crystal; symmetry; case; theory; remark; result
RuSi; Pm-3m; dissolved Fe, rich limits set by the pure elements or spontaneous vacancies, ignoring other compounds; RPBE on r²SCAN geometries; "the same calculation in r2SCAN missed its lab check; this route is in doubt"; "equilibrium activation energy of diffusion by Ru vacancies, from its most stable site (Ru-rich) 4.59 eV; equilibrium activation energy of diffusion by Ru vacancies, from its most stable site (Si-rich) 4.12 eV"
RuAl; Pm-3m, #221; Os solute, chemical-potential range limited by precipitation of the pure elements or by vacancies forming spontaneously, without other compounds as competing phases; RPBE on r²SCAN geometries; the same calculation in r2SCAN missed its lab check; "equilibrium activation energy of diffusion by Ru vacancies, from its most stable site (Ru-rich) 4.01 eV; equilibrium activation energy of diffusion by Ru vacancies, from its most stable site (Al-rich) 2.74 eV"
Ru2Al3; I4/mmm, #139; Zn solute, chemical-potential range limited by precipitation of the pure elements or by vacancies forming spontaneously, without other compounds as competing phases; RPBE on r²SCAN geometries; "the same calculation in r2SCAN missed its lab check; this route is in doubt"; "equilibrium activation energy of diffusion by Ru vacancies, from its most stable site (Ru-rich) 6.53 eV; equilibrium activation energy of diffusion by Al vacancies, from its most stable site (Ru-rich) 2.56 eV; equilibrium activation energy of diffusion by Ru vacancies, from its most stable site (Al-rich) 3.35 eV; equilibrium activation energy of diffusion by Al vacancies, from its most stable site (Al-rich) 4.99 eV"